Computed values

Compound & Symmetry & System & Theory & Remark & Result \\
\hline
the gas-phase oxidative addition Ni(CO)3 + SiH2Cl2 → NiH(SiHCl2)(CO)3 & - & - & r2SCAN-D4//ωB97X-D3(BJ) & the same calculation in ωB97M-V missed its lab check on transition metals' reaction enthalpies; the bond is only partly broken in the product & enthalpy of reaction at 298 K -39.2 kJ/mol \\
amorphous Al2O3 with 7.2 OH per nm² & - & intact adsorbed tBuCOOH, coverage 0.90 per nm² & r2SCAN on r2SCAN+rVV10 geometries & one small patch, and a learned potential made the glass; the surface is metastable, as it has a lower form & ΔVL on adsorption with respect to the adsorbate-free substrate -0.61 eV \\
Cu$_2$O(100) with 5.6 bridging OH/nm² (model of native copper oxide) & - & tricarbonyl(trimethylenemethane)ruthenium adsorbed on a full inhibitor layer of acetic acid (bound by AcOH + OH* → C2H3O2* + H2O; 5.6 per nm²), less one molecule per cell,, surface cell area 1.43 nm² & transition-state theory on HSE06-D3(BJ)//r2SCAN+rVV10 & not checked against measurements; with estimated vibrations & activation energy for molecular desorption from the Arrhenius equation at 250 °C 0.60 eV; log10 of the rate coefficient for molecular desorption in s⁻¹ at 150 °C 10.4; log10 of the rate coefficient for molecular desorption in s⁻¹ at 250 °C 11.8; log10 of the rate coefficient for molecular desorption in s⁻¹ at 350 °C 12.7 \\
gas-phase dissociative ionization e⁻ + MoCl5(SMe2) → MoCl4(SMe2) + Cl⁺ + 2 e⁻ & - & - & B2GP-PLYP-D3(BJ)//ωB97X-D3(BJ) & not checked against measurements & thermodynamic threshold energy at 0 K 14.80 eV \\
gaseous As(NH2) & - & name: amidoarsenic & r2SCAN-D4//ωB97X-D3(BJ) & not checked against measurements & vertical photodetachment energy of the anion 0.70 eV \\
Al on Ru's site in amorphous Ru46W28N26 & - & mean over sites & PBEsol on r2SCAN geometries & not checked against measurements; a learned potential made the glass; only 2 sites gave a value & E$_{sub}$ with μ_Al and μ_Ru set to the bulk elements -1.15 eV \\
quartz (SiO$_2$) & P3$_2$21, #154 & missing O atom, total spin moment of 1 μB in the +1 charge state and 0 μB in the 0 charge state, with a metastable structure in the 0 charge state & HISS & one charge is never the lowest (negative U) & mass-weighted displacement ΔQ between charge states +1 and 0 2.38 amu^½ Å; largest single-atom relaxation between charge states +1 and 0 0.34 Å \\
(Lu, Ta) co-doped anatase TiO$_2$ (1 Lu_Ti + 1 Ta_Ti in 8 f.u.) & - & most stable ordering identified (P2), optimized at zero stress, undistorted anatase axes labeled so that a ≤ b, single-domain state at 0 K and fixed strain & PBEsol & the same calculation in r2SCAN+rVV10 missed its lab check; functionals disagree over twofold along one direction; functionals disagree on whether it's polar; the cell is polar, so this may be a frozen ferroelectric's response & avg. static dielectric constant κ 53.3; total (electronic + ionic) dielectric constant along a 67.4; static κ along the b axis 67.4; static relative permittivity along the c axis 25.2 \\
diamond cubic Si & Fd-3m & Rh on Si's site, net spin 0 μB at charge +1 and 1 μB at charge 0 & HSE06 & such barriers missed their lab check, and real ones can be far lower & nonradiative electron capture barrier in the Marcus approximation, charge state +1 before capture 0.22 eV; classical hole trapping barrier from configuration-coordinate potential energy curves, defect charge 0 before capture 0.35 eV; E$_b$ (Marcus), hole capture, q = 0 0.23 eV \\
adsorbed Si$_2$H$_6$ on the Si-terminated (011) facet of IrSi (axes chosen so that b < a < c) & - & - & optB88-vdW//rev-vdW-DF2 & the same calculation in rev-vdW-DF2 missed its lab check; some starts fell apart, so it may be short-lived & adsorption energy E$_{ads}$ (negative = bound) -0.47 eV; energy of formation from SiH$_4$(g) and H$_2$(g) -0.34 eV \\
gaseous AlH(NEtMe2)⁻ & - & doublet, in loosely held pieces, anion of: (ethyldimethylamine)hydridoaluminium & ωB97X-D3(BJ) & more diffuse functions might bind the anion more; the ion is at best metastable & minimum interatomic separation between Al and H 1.697 Å; distance between the aluminum and nitrogen atoms 4.373 Å \\
crystalline germanium (Fd-3m) with 6.8×10²⁰ cm⁻³ of thallium impurities occupying 1.56% of the lattice sites & - & regularly spaced neutral dopants, constrained to the pristine r2SCAN cell, no SO coupling, CBM assigned to the L point & LAK on r2SCAN geometries & not checked against measurements & doping-induced shift of the lowest level of the split conduction band edge 0.025 eV; spectral weight of the lowest level of the split conduction band edge 83 %; shift of the second-lowest split CBM level upon doping 0.196 eV; unfolding weight of the second CBM sublevel in order of increasing energy 13 % \\
RuAl & Pm-3m & Mn on Ru's site & PBEsol & not checked against measurements & relative formation energy of Mn (most stable site = 0) under extreme Ru-rich conditions, at which a native defect forms at no energy cost 1.57 eV; relative formation energy of Mn (most stable site = 0) under extreme Al-rich conditions, at which a native defect forms at no energy cost 0.00 eV; formation energy relative to the most stable Mn site, at the midpoint of the chemical potential range 0.43 eV \\
2H-MoSe2 (P63/mmc) with Br on 1.56% of the Se sites (5.0×10²⁰ cm⁻³) & - & bulk layered crystal, periodic array of neutral dopants, at the undoped r2SCAN+rVV10 lattice, no spin-orbit coupling & TASK on r2SCAN+rVV10 geometries & not checked against measurements; its carriers are neither clearly free nor bound & CB velocity ratio (doped/undoped, corrected for zone folding, at the E$_F$ expected for 1 e⁻ per dopant) 0.95; Bloch character of the unfolded conduction band at the filling level for one electron per dopant atom 77 %; relative Br weight in conduction-band states at the one-electron-per-dopant filling level 1.3 %; host CB weight on the substitution site before doping (at E$_F$ for one electron per dopant) 0.4 % \\
non-crystalline In$_2$O$_3$ & - & In atom (with a share of the trapped electrons; neighbours O at 2.12, 2.15, 2.28, 2.28 and 2.44 Å; nearest metal In at 3.09 Å; 2.09 Å from the defect) at an O vacancy (charge 0; the missing O was bonded to 3 In; nearest metals In at 1.7 Å, In at 2.1 Å, In at 2.3 Å, In at 3.3 Å and In at 4.0 Å) & HSE06 ΔSCF on r2SCAN geometries & not checked against measurements; a learned potential made the glass; the structure isn't a minimum in HSE06; it may ionize in a larger cell & In 3d core-level binding energy shift relative to the In average in the defect-free film -0.11 eV \\
isolated neutral B–Ar atom pair & - & ΔE = E$_{pair}$ − ΣE_atom, lowest electronic state identified & scalar-relativistic Hartree-Fock & not checked against measurements & interaction potential at an internuclear distance of 2.2 Å 0.907 eV; interaction potential at an internuclear distance of 2.4 Å 0.547 eV; interaction potential at an internuclear distance of 2.6 Å 0.320 eV; interaction potential at an internuclear distance of 2.8 Å 0.183 eV; interaction potential at an internuclear distance of 3 Å 0.102 eV \\
O vacancy decorated with 2 H near the interface of amorphous SiO$_2$ on amorphous InGaZnO$_4$ (model no. 2) & - & d$_{int}$ = 2.3 Å (in a-InGaZnO$_4$, from interface #1) & HISS & one site in one model; one charge is only metastable; the glass itself may hold the carrier; the same calculation in HSE06 missed its lab check & (+2/+1) charge transition level above the VBM of amorphous InGaZnO$_4$ 3.92 eV \\
clean Mo(110) surface & - & reaction [CH3S]* + MoCl5 → Cl* + [CH3S]MoCl4 at a full inhibitor layer of methanethiol (bound by MeSH → CH3S* + ½ H2; 7.8 per nm²), in-plane cell area 1.54 nm², pressure of the gas 10 Pa & transition-state theory on optB88-vdW//r2SCAN+rVV10 & not checked against measurements; each molecule is taken to wait as the bound ion; from a constrained structure, not a true saddle; with estimated vibrations & log10 of the probability of reaction per gas-surface collision at 400 °C -4.8 \\
clean Rh(111) & - & reaction MoO2Cl* → MoO2* + Cl* (further dissociation; following MoO2Cl2 → MoO2Cl* + Cl*; the grafted Mo is bonded to three Rh of the surface), 0.99 nm² supercell & r2SCAN+rVV10 & not checked against measurements; r2SCAN+rVV10's magnetism here may be an artefact & reaction energy ΔE 0.49 eV; ΔE to the best-site product found 0.21 eV \\
In-Ga-Zn oxide (amorphous, 2:1:1 metal atomic ratio) & - & O atom (bonded to 4 In; 3.06 Å from the defect) at an O vacancy (charge 0; the missing O was bonded to 3 In; nearest metals In at 1.7 Å, In at 1.9 Å, In at 2.3 Å, In at 3.1 Å and Ga at 3.3 Å) & LAK on r2SCAN geometries & such values missed their lab check; a learned potential made the glass & C_Q(¹⁷O) 2.60 MHz \\
gaseous SiF3(dmae) & - & name: (2-dimethylaminoethoxy)trifluorosilane & ωB97M-V//ωB97X-D3(BJ) & not checked against measurements & ionization energy without geometry relaxation 10.52 eV; adiabatic ionisation potential (AIP) for forming the rearranged cation 8.07 eV \\
the gas-phase dissociative electron attachment e⁻ + SeF3 → SeF2⁻ + F & - & - & CCSD(T)//ωB97X-D3(BJ) & not checked against measurements & thermodynamic threshold energy at 0 K 0.57 eV \\
amorphous InGaZnO$_4$ quenched at 270 K/ps & - & O atom (bonded to 2 In, 1 Ga and 1 Zn at 1.98 to 2.20 Å), defect-free, melt-quenched sample 1 & r2SCAN & such values missed their lab check; a learned potential made the glass & C_Q(¹⁷O) 2.69 MHz; quadrupole asymmetry parameter η 0.46 \\
bare Si0.5Ge0.5(100), with buckled dimers (p(2×2)) & - & reaction Si2H6 → SiH3* + SiH3*, 1.22 nm² cell, gas at 10 Pa & transition-state theory on optB88-vdW//r2SCAN+rVV10 & r2SCAN+rVV10 missed its lab check on sticking probabilities; a lower path may exist; one random arrangement of the alloy; with estimated vibrations & log k (base 10, k in s⁻¹) for the surface reaction from the adsorbed state at 250 °C 3.7 \\